* substitutional Ta on the Ni site in amorphous Ni50Ta50, site average: r2SCAN meta-GGA (remark: this method missed its lab check; a learned potential made the glass; some hops end in hardly any well; only 1 site gave a value; sites were chosen for an easy hop of the host's atom) activation energy offset from nickel self-diffusion by vacancy hopping (migration energy difference minus vacancy binding energy) 0.70 eV